Simulation summary

| Compound | Symmetry | Case | Theory | Remark | Defect formation energy [eV] |
|---|---|---|---|---|---|
| TaVN2 | P3 | neutral point defect v_{V} (site 3 of 3), 36-atom cell, from the pure elements | r²SCAN | - | 4.04 |
| K2PtC2 | P-3m1 | neutral O interstitial, 30-atom cell, from the pure elements | PBE | doubtful: it includes the strain energy of another functional's geometry | -0.58 |
| TaNbTe4 | P-6m2 | neutral Ta vacancy, 24-atom cell, from the pure elements | PET-OMAD-S (machine-learned potential) | doubtful: it includes the strain energy of another functional's geometry | 2.54 |
| TaCuAl10 | P-1 | neutral point defect V_{Al} (next to 10 Al, 1 Cu and 1 Ta), 36-atom cell, from the pure elements | PBEsol | - | 0.64 |
| Zr3TiO8 | I-42m | neutral point defect Ti_{i}, 24-atom cell, from the pure elements | SevenNet-l3i5 (machine-learned potential) | - | 1.27 |
| BaPbF6 | R-3m | neutral Pb interstitial, under +1.6% of biaxial strain in the (0001) plane, 24-atom cell, from the pure elements | RPBE | doubtful: it includes the strain energy of another functional's geometry | -1.04 |
| Ni3Sn-type ZrNi3 | - | neutral point defect Zr_{Ni}, 24-atom cell, Ni-rich | r²SCAN | - | 3.95 |
| tetragonal perovskite BaTiO3 | - | neutral point defect Ti_{Ba}, 40-atom cell, from the pure elements | PBE | doubtful: it includes the strain energy of another functional's geometry | 2.35 |
| InGa2N3 | P3m1 | neutral point defect V_{In} (site 2 of 2), 36-atom cell, from the pure elements | SevenNet-l3i5 (machine-learned potential) | - | 5.18 |
| HfZrTi2N4 | R-3m | neutral point defect V_{N} (next to 3 Hf and 3 Ti), 32-atom cell, from the pure elements | PBE | - | 2.88 |
| InGa3N4 | P63mc | neutral point defect V_{N} (site 2 of 2), 32-atom cell, from the pure elements | PBE | - | 2.50 |
| Tl8SeS4Te3 | Cmm2 | neutral point defect Se_{Te} (site 2 of 2), 32-atom cell, from the pure elements | LDA | doubtful: it includes the strain energy of another functional's geometry | -0.11 |
| InAlSb2 | P3m1 | neutral Sb vacancy (next to 1 Al and 3 In), 36-atom cell, from the pure elements | r²SCAN | doubtful | 2.33 |
| LaPd2Ga3 | P6/mmm | neutral point defect V_{La}, 36-atom cell, from the pure elements | PBEsol | - | 4.40 |
| W2Mo | P-3m1 | neutral point defect V_{Mo}, 27-atom cell, Mo-rich | PBEsol | - | 3.38 |
| rocksalt LiF | - | neutral point defect Li_{i}, 54-atom cell, Li-rich | PBEsol | doubtful: it includes the strain energy of another functional's geometry | 4.76 |